Compound, Space group, Method, DOS within ~0.2 eV of E_F [states/eV per atom]
Ag4NiAu, #123, AM05+SOC, 0.475